Calculated properties

When gaseous GaH3(py) (name: trihydrido(pyridine)gallium) is calculated with PBE0-D3(BJ)//ωB97X-D3(BJ) (remark: not checked against measurements), the ionization energy without geometry relaxation is 9.26 eV, the AIE is 8.27 eV, the E(neutral) − E(anion) with both at the neutral equilibrium geometry is 0.28 eV, the EA_adiab is 0.68 eV and the vertical electron detachment energy of the anion is 0.92 eV. When the reaction Ru(PhEt)(Et-chd) → C16H21Ru* + H* (by C-H scission; Ru(PhEt)(Et-chd) = (1-ethyl-1,4-cyclohexadiene)(ethylbenzene)ruthenium) on Mo (110), bare (A = 1.12 nm² per cell) is calculated with rev-vdW-DF2//r2SCAN+rVV10 (remark: r2SCAN+rVV10 missed its lab check on barriers; crowded by its periodic images; the adsorbed molecule has a nearly broken bond), the barrier height measured from the adsorbed state is 0.39 eV. When an isolated pair of neutral K and As atoms (lowest electronic state found, relative to the separate atoms) is calculated with scalar-relativistic MP2 (remark: not checked against measurements), the pair interaction energy at an interatomic distance of 2.6 Å is -0.386 eV. We ran LAK on r2SCAN geometries on an In atom (bonded to 5 O; 3.39 Å from the defect) at interstitial H (charge +1; as a hydroxyl; nearest metals Zn at 2.4 Å, In at 2.6 Å, Ga at 2.6 Å, In at 2.8 Å and In at 3.1 Å) in amorphous indium gallium zinc oxide with an atomic ratio of In:Ga:Zn = 5:1:3 (remark: such values missed their lab check, which had only other elements; a learned potential made the glass; the sign means little, as η is near 1) and found that its ¹¹⁵In C_Q is -164 MHz. We ran PBEsol on HSE06 geometries on Ge_Hf in monoclinic HZO (#7) (polar orthorhombic phase, Hf and Zr in alternate (001) planes, charge -1, spin 1/2, about C1 symmetry, nucleus: Hf with 7 O at 2.07 to 2.26 Å, 3.49 Å from the atom with the most spin) (remark: this charge is never the stable one; the isotropic part lacks core polarization) and found that its isotropic hyperfine coupling constant of ¹⁷⁷Hf is 7.58 MHz and its b(¹⁷⁷Hf) in A∥ = a + 2b is 1.02 MHz. When the HCOOH adsorbate on Ru(10-15) is calculated with optB88-vdW//rev-vdW-DF2 (remark: the same calculation in rev-vdW-DF2 missed its lab check; some starts fell apart, so it may be short-lived), the E_ads (negative if bound) is -1.29 eV and the E_form (ref. H2O(g), CH4(g), H2(g)) is 0.62 eV. When the etch step *Hf + *NH2 + HF(g) + H2O(g) → *Hf-F + H2O(g) + NH3(g) (HF turning NH2 into NH3, with H2O as the proton's relay) on aminated monoclinic HfO2(001) surface carrying 3.8 μ-NH2 and 3.8 μ-OH groups per nm² (surface area of 1.06 nm² per cell) is calculated with r2SCAN+rVV10 (remark: not checked against measurements; the surface is metastable, as it has a lower form), the barrier height measured from the adsorbed state is 0.11 eV, the transition state energy with respect to the separated reactants is -1.15 eV and the transition-state energy relative to the adsorbed products is 1.02 eV. We ran LAK on r2SCAN geometries on an In atom (bonded to 4 O and 1 H; to 4 O without the defect; 1.96 Å from the defect) at interstitial H (charge -1; as H on metal; nearest metals Zn at 1.7 Å, In at 2.0 Å, Zn at 3.0 Å, In at 3.0 Å and Zn at 3.5 Å) in amorphous indium gallium zinc oxide with an atomic ratio of In:Ga:Zn = 2:1:3 (remark: such values missed their lab check, which had only other elements; a learned potential made the glass; usually not the lowest form at this charge) and found that its ¹¹⁵In C_Q is -167 MHz. When antipolar orthorhombic ZrO2 (space group Pbca) in which gadolinium and cerium substitute for 12.5% and 6.25% of the cations, respectively, and 3.12% of the oxygen sites are left empty to compensate (fully relaxed, single Zr26Gd4Ce2O62 SQS) is calculated with HSE06 on r2SCAN+rVV10 geometries (remark: not checked against measurements; the antipolar phase is strongly distorted), the total energy relative to monoclinic is 23.2 meV per formula unit. When a Cl atom (bonded to Ir of the surface) of reacted HCl (split into Cl (on Ir) and H (on Ir)) on Ir(111) with a quarter monolayer of O adsorbed at fcc hollows in a (2×2) pattern (coverage 0.98 × 10¹⁴ cm⁻²) is calculated with r2SCAN ΔSCF on r2SCAN+rVV10 geometries (remark: other products may be lower), the Cl 2p3/2 core-level binding energy relative to EF (calibrated against one experimental peak) is 196.82 eV. We ran PBE0-D3(BJ)//ωB97X-D3(BJ) on the reaction GaO2(g) + e⁻ → GaO⁺(g) + O(g) + 2e⁻ (remark: not checked against measurements) and found that its Eth (thermochemical, 0 K) is 12.80 eV. When rhombohedral lithium niobate (#161) (structure type LiNbO3, uniaxial strain ⊥ (11-20), laterally clamped) is calculated with r²SCAN, the longitudinal elastic constant CL in the small-strain limit is 210 GPa. We ran rev-vdW-DF2//r2SCAN+rVV10 on the reaction HCl(g) → HCl(surface, split or whole) on HCl/AlN(10-10) (6.5 molecules nm⁻² adsorbed on the clean surface) (surface area of 0.93 nm² per cell) (remark: not checked against measurements) and found that its average reaction energy from zero to this coverage is -3.01 eV and its mean energy change of the reaction on going from 4.3 nm⁻² to this coverage is -2.39 eV. When interstitially incorporated Mo in amorphous Si2N2O (electron chemical potential at midgap) is calculated with PBEsol on r2SCAN geometries (remark: not checked against measurements; a learned potential made the glass; no lower charge was tried; the guest binds to a flaw of the glass in some cells; this method may prefer other sites), the q of the most stable charge state is 0.00 e. When one O adatom on unsupported puckered single-layer GeSe is calculated with rev-vdW-DF2 (remark: the same atoms are lower as another defect; not checked against measurements), the binding energy of the free neutral atom to the sheet (positive if bound) is 4.03 eV. When Mg_i in tetragonal zirconium dioxide is calculated with HSE (remark: a lower state may be missing; the host's gap may be too narrow; this method missed its lab check), the transition level ε(2+/+) measured from the VBM is 5.26 eV and the transition level ε(2+/+) measured down from the CBM is 0.47 eV.